copper scandium tin sulfide (CuScSnS3) [Cmc2_1]; HSE06+D3; calculated band-gap energy: 1.66 eV
chalcopyrite BeSnP2; G0W0 with spin-orbit coupling; calculated band-gap energy: 1.79 eV
TmMg7 intermetallic [Cmcm]; DFT (r2SCAN) (remark: 4f levels left out); calculated band-gap energy: 0.00 eV
zinc tin molybdenum oxide (Zn11SnMo12O48) [C2]; r2SCANh; calculated band-gap energy: 1.04 eV
Hf4Cd4InAl intermetallic [Cmmm], spin-restricted; r2SCAN+rVV10; calculated band-gap energy: 0.00 eV
calcium bismuth iron sulfide (Ca2BiFeS5) [Pnma]; hybrid DFT (HSE06); calculated band-gap energy: 1.86 eV
rubidium bismuth niobium oxide (RbBi5Nb4O18) [Cm]; r2SCAN+rVV10; calculated band-gap energy: 3.12 eV
SiTeS [P21/c]; HSE06 with spin-orbit coupling; calculated band-gap energy: 2.63 eV
thallium copper zirconium selenide (Tl2Cu2Zr3Se8) [C2/m]; DD-r2SCANH with spin-orbit coupling; calculated band-gap energy: 1.08 eV
La7InAl7VO24 [P1]; r2SCANh; calculated band-gap energy: 3.26 eV
strontium nickel silicide (Sr2NiSi) [R3m]; DFT (r2SCAN); calculated band-gap energy: 0.00 eV
CaY5Bi6 intermetallic [C2/m]; r2SCAN+rVV10; calculated band-gap energy: 0.00 eV
Sr4PtO6 [R-3c]; DD-r2SCANH with spin-orbit coupling; calculated band-gap energy: 4.82 eV
K5BaNbAs4 [Cc]; hybrid DFT (HSE06); calculated band-gap energy: 1.72 eV
potassium lithium zinc oxide (KLiZnO2) [C2/m]; evGW0; calculated band-gap energy: 5.19 eV
CaNdMnTiO6 [Pc]; hybrid DFT (HSE06) (remark: 4f levels left out); calculated band-gap energy: 1.88 eV